DFT results

Ba3Cu2Cd2As4 [P-3m1] was studied in HSE06, where its volume equals 26.4 Å³/atom. Ga2Al3Bi5 [I-4m2] was studied in HSE06, where its volume equals 32.1 Å³/atom. Ba2CoAgC [P4/mmm] (at 3 GPa) was studied in vdW-DF2, where its volume equals 25.6 Å³/atom. Ta2NbC3 [Immm] was studied in SG4, where its volume equals 11.0 Å³/atom. Within SevenNet-0 (machine-learned potential), Ta5WCN5 [P3m1] is found to have a volume of 10.9 Å³/atom. Within r²SCAN, LaAuZn [P-6m2] is found to have a volume of 23.4 Å³/atom. GeSi3 [Cmcm] was studied in SCAN+rVV10, where its volume equals 20.4 Å³/atom. Within PBEsol, Sc2SeS [R3m] is found to have a volume of 18.6 Å³/atom.